First-principles data

formula, symmetry, system, theory, remark, surface energy σ [J m⁻²], measured
6H-gallium arsenide, "P6₃mc, no. 186", (112̄1)-oriented surface, r2SCAN, -, 0.79, "GaAs (zinc-blende, F-43m): surface energy 0.86 J/m² ((110) face)"
Ni₃Ga₃Ge₄, "Im3̄m, no. 229", "(111)-oriented surface, spin-paired calculation", r2SCAN, -, 0.74, -
Mg2RhCuSb2, P-4m2, (111) surface, r2SCAN, -, 1.01, -
Re₁₇OsGeAs₄₁, "Cm, no. 8", (100)-oriented surface, r2SCAN+rVV10, -, 1.10, -
CaGaAlO₄, "Imma, no. 74", (211)-oriented surface, r2SCAN, -, 0.96, -
Hg₂ZnTe₃, "Cc, no. 9", (221̄)-oriented surface, r2SCAN+rVV10, -, 0.36, -
Tl₄TiO₄, "I4̄, no. 82", (101)-oriented surface, r2SCAN+rVV10, -, 0.35, -
yttrium oxysulfate, "C2/c, no. 15", (101)-oriented surface, r2SCAN+rVV10, -, 0.99, -
Fe₃Pd₅, "Cmmm, no. 65", (111)-oriented surface, r2SCAN, -, 1.78, -
Li₂MgSnSe₄, "Aem2, no. 39", (111)-oriented surface, r2SCAN+rVV10, -, 0.52, -
LuHfTaN₄, "P2₁, no. 4", (130)-oriented surface, r2SCAN, may be polar, 1.99, -
PtSn3O8, Pmn21, (010) surface, r2SCAN+rVV10, -, 1.71, -